Computed values

r2SCAN, with independent particles gives Mo2W (Fmmm, orthorhombic) an imaginary refractive index k of the film at 193 nm of 3.39, a n_film(193 nm) of 1.15 and a thickness for OD 3 at 193 nm of 32 nm.
r2SCAN, with independent particles gives MnPd6Zn5 (Cmmm) an imaginary refractive index k of the film at 193 nm of 1.61, a n_film(193 nm) of 1.41 and a thickness for OD 3 at 193 nm of 68 nm.
r2SCAN, with independent particles gives Ni7Tc (Fm-3m, cubic) an imaginary refractive index k of the film at 193 nm of 1.75 and a n_film(193 nm) of 1.22.
r2SCAN+U with the gap of HSE06, with independent particles gives Sc2Cu2O5 (Pna21, orthorhombic) an imaginary refractive index k of the film at 193 nm of 0.41 and a n_film(193 nm) of 2.39.
r2SCAN, with independent particles predicts that Ir2UGe2 (P4/nmm, tetragonal) has an imaginary refractive index k of the film at 193 nm of 1.96 and a n_film(193 nm) of 2.27.
r2SCAN+rVV10, with independent particles predicts that Sc3SbTe2 (Immm) has an imaginary refractive index k of the film at 193 nm of 1.85 and a n_film(193 nm) of 1.95.
r2SCAN+rVV10 with the gap of HSE06, with independent particles predicts that BaLiSb (P63/mmc, hexagonal) has an imaginary refractive index k of the film at 193 nm of 1.86 and a n_film(193 nm) of 1.11.
r2SCAN, with independent particles gives Co21B6Sb2 (Fm-3m, cubic) an imaginary refractive index k of the film at 193 nm of 1.97 and a n_film(193 nm) of 1.84.
r2SCAN+D4 with the gap of HSE06, with independent particles predicts that Sb2Si2Te5 (P-3m1, trigonal) has an imaginary refractive index k of the film at 193 nm of 1.51 and a n_film(193 nm) of 1.32.
r2SCAN+rVV10 with the gap of HSE06, with independent particles predicts that gamma-Sn3N4 has an imaginary refractive index k of the film at 193 nm of 0.97 and a n_film(193 nm) of 2.87.
r2SCAN, with independent particles predicts that Au2YLa (Amm2, orthorhombic) has an imaginary refractive index k of the film at 193 nm of 1.88 and a n_film(193 nm) of 1.68.
r2SCAN, with independent particles gives Ti2B3 (Cmcm, orthorhombic) an imaginary refractive index k of the film at 193 nm of 1.92 and a n_film(193 nm) of 1.88.